First-principles data

Formula; Space group; System; Theory; Average DOS within approximately ±0.4 eV of the Fermi level [states/eV per atom]
IrMg4Ca; Pmma; neutral Ir vacancy, 24-atom simulation cell; r²SCAN; 0.511